DFT results

DFT (r2SCAN) run on amorphous In-Ga oxide (In:Ga = 1:1), O vacancy (charge +1; the missing O was bonded to 1 In and 2 Ga; nearest metals Ga at 1.8 Å, Ga at 1.9 Å, In at 2.3 Å, In at 3.5 Å and Ga at 3.6 Å) (remark: not checked against measurements; a learned potential made the glass; this form is never the stable one in HSE06) finished: standard deviation of the full EPR spectrum due to In, Ga and H hyperfine splittings = 48.5 mT, square root of the second central moment of the full EPR spectrum due to In, Ga and H hyperfine interactions without the nucleus contributing most = 22.3 mT, unpaired-spin participation ratio relative to the cell size (about 180 atoms) = 0.050
HSE06 on r2SCAN geometries run on a-InGaZnO (In:Ga:Zn = 1:3:2), interstitial H (charge 0; as H on metal; nearest metals Zn at 1.7 Å, Zn at 1.9 Å, Zn at 2.7 Å, In at 2.8 Å and Zn at 2.8 Å) (remark: not checked against measurements; a learned potential made the glass; this form is never the stable one in HSE06) finished: standard deviation of the full EPR spectrum due to In, Ga and H hyperfine splittings = 16.6 mT, square root of the second central moment of the full EPR spectrum due to In, Ga and H hyperfine interactions without the nucleus contributing most = 3.4 mT, unpaired-spin participation ratio relative to the cell size (about 170 atoms) = 0.041